Calculated properties

rhombohedral ordered GeSe0.5Te0.5 (No. 166)
functional: HSE06@PBE
computed bandgap: 0.45 eV

orthorhombic Al3NPSb (No. 44)
functional: MACE-MPA-0 (machine-learned potential)
remark: doubtful: it relaxed to a cell whose proportions differ from the given one's by over 8%
lowest zone-center optical phonon frequency (negative if imaginary): 76.07 cm^-1

tetragonal Fe2IrNi5 (No. 139)
functional: optB88-vdW
net magnetization: 1.18 μB per atom

tetragonal BaHfO6SrTi (No. 82)
functional: SevenNet-l3i5 (machine-learned potential)
mean atomic volume: 13.6 Å3/atom